* G-phase Ti₆Ni₇Al₁₆: OFR2 near-Fermi-level density of states (DOS, window half-width ≈ 0.4 eV) 0.409 states/eV per atom